Calculated properties

At the r2SCAN+rVV10 level, the ligand transfer O* + CF4 → O-CF3* + F*, which hands F to a top Y atom (originally bonded to 5 O) on adsorbate-free Y2O3(111) (bixbyite) (1.94 nm^2 surface supercell) (remark: the ligand ends on another atom) shows a F···Y distance in the product between the atoms meant to bond of 4.31 Å and a d_C-O (new bond, product) of 1.29 Å.